{"compound": "loss of one H atom from adsorbed CH3CH2CH3 to the surface, forming CH3CHCH3* and H*, on Si-terminated WSi2(112) in the tetragonal phase", "method": "rev-vdW-DF2", "remark": "this method missed its lab check", "activation energy from the adsorbed reactant [eV]": 1.35, "energy of the activated complex relative to the reactant in the gas phase [eV]": 1.03}
{"compound": "amorphous indium gallium zinc oxide with an atomic ratio of In:Ga:Zn = 5:1:3", "system": "In atom (bonded to 5 O; 2.87 Å from the defect) at an O vacancy (charge +2; the missing O was bonded to 3 In and 1 Zn; nearest metals Zn at 2.1 Å, In at 2.5 Å, In at 2.8 Å, In at 2.9 Å and Zn at 3.2 Å)", "method": "LAK on r2SCAN geometries", "remark": "such values missed their lab check, which had only other elements; a learned potential made the glass; includes a lasting rearrangement of the glass", "¹¹⁵In NQCC (C_Q) [MHz]": -112}
{"compound": "interstitial O in amorphous In2O3", "system": "charge -2, as an oxide ion, with O bonded to In at 2.02 Å, In at 2.05 Å, In at 2.08 Å", "method": "r²SCAN", "remark": "a learned potential made the glass", "highest harmonic LVM wavenumber of the defect in a rigid host [cm⁻¹]": 693, "net Bader charge of that oxygen atom [e]": -1.29}
{"compound": "bcc W(100) roughened by a half-monolayer strip of its own atoms between two straight steps", "system": "terrace width of about 12.7 Å, 80 Å² surface unit cell", "method": "r2SCAN + Boltzmann transport", "remark": "this method missed its lab check; the bare face reconstructs in this cell", "1 - p (0 for a specular surface)": 0.770, "(ρ_film − ρ0)·t/2 for a thick film with two identical surfaces, averaged over current directions [μΩ cm nm]": 14.97, "Δρ∥·t per surface in the large-thickness limit (current parallel to the steps, along [001]) [μΩ cm nm]": 14.58, "surface-scattering resistivity × thickness per surface of a thick film, for transport across the steps along [010] [μΩ cm nm]": 15.37}